When Ge2CO6 in C2 is calculated with r²SCAN (remark: doubtful: it includes the strain energy of another functional's geometry), the E_f is -1.48 eV atom⁻¹.
When Ga3AlN3P in Cm is calculated with GGA-PBEsol, the mean density of states in a window of roughly ±0.2 eV centred on E_F is 0.025 states/eV per atom.
In the lab, MgSiN2 (Pna21) shows a band gap of 5.6 eV (X-ray emission and absorption). We ran PBE+D3(BJ) on MgSiN2 in R3m and found that its calculated E_gap is 1.54 eV.
When Mn in Fm-3m (at 6 GPa) is calculated with GGA-PBE (remark: doubtful), the mean density of states in a window of roughly ±0.2 eV centred on E_F is 1.446 states/eV per atom and the mean Fermi speed is 4.074 10⁵ m/s.
We ran PBE+D3(BJ) on InGa3As4 in Cm and found that its V/N is 24.8 Å^3/atom.
We ran r²SCAN on K3LiO2 in Pn-3m (at 4 GPa) and found that its unit cell dimension a is 5.953 Å, its density is 2.459 g/cm^3, its mean nearest-neighbor separation is 2.578 Å, its minimum distance from Li to its nearest neighbors is 2.578 Å, its longest center-to-vertex distance in the Li coordination polyhedron is 2.578 Å and its relative volume variation is -8.466 %.
We ran GGA-PBE on InGaP2 in P3m1 and found that its unit cell dimension a is 4.042 Å, its c-axis lattice parameter is 6.677 Å, its density is 4.332 g/cm^3 and its mean nearest-neighbor separation is 2.437 Å.
When γ-Li3PO4 (biaxial ε_∥ = -1%, (001) plane) is calculated with GGA-PBEsol (remark: doubtful), the directional harmonic mean hole mass ⟨1/m_h*⟩⁻¹ is 3.637 mₑ.
We ran PBE+D3(BJ) on AlB3As4 in Imm2 (at 2 GPa) and found that its V/N is 17.7 Å^3/atom.
We ran SevenNet-0+D3(BJ) (machine-learned potential) on InCu7O4 in P2/m (+3% axial strain in the [001] direction) (remark: doubtful: it relaxed to a cell whose proportions differ from the given one's by over 8%) and found that its energy difference ΔE with respect to the unstrained lattice is 2.296 meV per atom and its σ_uniaxial (tensile > 0) is 1.912 GPa.
When W2Mo2S7Se in Pm is calculated with PBE+D3(BJ), the directional harmonic mean hole mass ⟨1/m_h*⟩⁻¹ is 0.722 mₑ.
We ran GGA-PBE on Co3PtSi4 in R3 (+2.25% shear strain between [11-20] and [0001]) and found that its mean density of states in a window of roughly ±0.2 eV centred on E_F is 0.431 states/eV per atom, its energy difference ΔE with respect to the unstrained lattice is 1.463 meV per atom and its shearing stress is 1.747 GPa.